First-principles data

* gas-phase reaction SiCl3(CH2CH2CH3) + SiH3OH → SiCl2(OSiH3)(CH2CH2CH3) + HCl, second reactant: a molecular model of a lone silanol, in its smallest model; surface modeled: silica: r²SCAN-D4//ωB97X-D3(BJ) (remark: not checked against measurements; part of the path wasn't followed, so the barrier may be higher) 298 K activation enthalpy for the singlet channel measured from the separated-reactant asymptote 55.5 kJ/mol